crystal  symmetry  system  theory  remark  result
RuSc2Mg3  No. 123  -  r2SCAN  -  density of states N(E) averaged over approximately E_F ± 0.2 eV 0.406 states/eV per atom; direction-averaged ω_p 4.874 eV; ω_p (basal plane) 4.658 eV; ω_p ∥ c 5.279 eV; ρ × λ (directional average) 14.74 10⁻¹⁶ Ω m²; product of resistivity and electron mean free path in the ab plane 16.32 10⁻¹⁶ Ω m²
Sn3CuSr  No. 107  -  rSCAN  -  density of states N(E) averaged over approximately E_F ± 0.2 eV 0.267 states/eV per atom
Z phase (CrTaN)  -  biaxial ε_∥ = -1.5%, (001) plane  LDA  -  density of states N(E) averaged over approximately E_F ± 0.2 eV 0.337 states/eV per atom
W3Ta2Ti  No. 10  -  r2SCAN+SOC  -  density of states N(E) averaged over approximately E_F ± 0.2 eV 0.903 states/eV per atom
V2GeN  P63/mmc  -  r2SCAN  -  density of states N(E) averaged over approximately E_F ± 0.2 eV 0.843 states/eV per atom
Pd7Ca  No. 225  -  SG4  -  density of states N(E) averaged over approximately E_F ± 0.2 eV 1.369 states/eV per atom; G_H 51.36 GPa; Young's modulus (Voigt–Reuss–Hill average) 139.1 GPa; elastic constant C11 197.9 GPa; elastic constant C12 139.7 GPa; elastic constant C44 75.13 GPa
Ir2Al2Ge  P-3m1  -  HISS  -  density of states N(E) averaged over approximately E_F ± 0.2 eV 0.288 states/eV per atom; G_H 90.84 GPa; Young's modulus (Voigt–Reuss–Hill average) 238.3 GPa; elastic constant C11 328.4 GPa; elastic constant C12 163.7 GPa; elastic constant C13 143.3 GPa
Pb3Ge5  No. 25  at the lattice parameters of Sn3Ge5  r2SCAN  -  density of states N(E) averaged over approximately E_F ± 0.2 eV 0.128 states/eV per atom
PdNbTa  No. 129  -  LDA  -  density of states N(E) averaged over approximately E_F ± 0.2 eV 0.754 states/eV per atom
AgF2 (argentic fluoride)  No. 14  biaxial ε_∥ = -0.5%, (001) plane  HSE06  -  density of states N(E) averaged over approximately E_F ± 0.2 eV 0.392 states/eV per atom; strain energy E_s 0.046 meV atom⁻¹; mean in-plane stress (negative in compression) -0.134 GPa
CuCdGe2P4  No. 82  -  PBEsol  -  density of states N(E) averaged over approximately E_F ± 0.2 eV 0.452 states/eV per atom
Au3BaSi  No. 107  -  HSE06  -  density of states N(E) averaged over approximately E_F ± 0.2 eV 0.348 states/eV per atom
PbSi3  No. 12  -  PBEsol  -  density of states N(E) averaged over approximately E_F ± 0.2 eV 0.120 states/eV per atom
CdNaCs2F6  No. 225  -  MS1  -  density of states N(E) averaged over approximately E_F ± 0.2 eV 0.874 states/eV per atom
PtNb  No. 123  -  LDA  -  density of states N(E) averaged over approximately E_F ± 0.2 eV 0.579 states/eV per atom; Fermi-surface average of v_F 6.323 10⁵ m/s; G_H 130.7 GPa; Young's modulus (Voigt–Reuss–Hill average) 337.8 GPa; elastic constant C11 491.4 GPa; elastic constant C12 105.9 GPa
RuNb3  No. 225  -  rSCAN  -  density of states N(E) averaged over approximately E_F ± 0.2 eV 0.538 states/eV per atom; Fermi-surface average of v_F 5.406 10⁵ m/s
Au2Pt2Mo  No. 164  -  r2SCAN  -  density of states N(E) averaged over approximately E_F ± 0.2 eV 0.803 states/eV per atom
VGaCo2  P4/mmm  -  r2SCAN  -  density of states N(E) averaged over approximately E_F ± 0.2 eV 0.602 states/eV per atom; Fermi-surface average of v_F 2.346 10⁵ m/s; degree of spin polarisation around E_F 93.89 %; maximum atom-resolved spin moment 0.984 Bohr magnetons
Cu2In  Fd-3m  -  SOGGA11  -  density of states N(E) averaged over approximately E_F ± 0.2 eV 0.264 states/eV per atom
SnAuV4C2  No. 187  -  r2SCAN  -  density of states N(E) averaged over approximately E_F ± 0.2 eV 0.658 states/eV per atom
Al2PtNb  No. 123  uniaxial strain ε = +0.75% along [001]  SCAN  doubtful: it relaxed to a cell whose proportions differ from the given one's by over 8%  density of states N(E) averaged over approximately E_F ± 0.2 eV 0.417 states/eV per atom; Fermi-surface average of v_F 5.440 10⁵ m/s; strain energy E_s 0.424 meV atom⁻¹; uniaxial stress σ (positive in tension) 0.873 GPa
PdPtY2  No. 225  -  WC  -  density of states N(E) averaged over approximately E_F ± 0.2 eV 0.583 states/eV per atom; Fermi-surface average of v_F 6.517 10⁵ m/s
orthorhombic tricopper germanide  -  -  WC  -  density of states N(E) averaged over approximately E_F ± 0.2 eV 0.278 states/eV per atom
AuSr3N  No. 221  -  optB88-vdW  -  density of states N(E) averaged over approximately E_F ± 0.2 eV 0.542 states/eV per atom; G_H 26.31 GPa; Young's modulus (Voigt–Reuss–Hill average) 66.18 GPa; elastic constant C11 94.99 GPa; elastic constant C12 20.79 GPa; elastic constant C44 20.85 GPa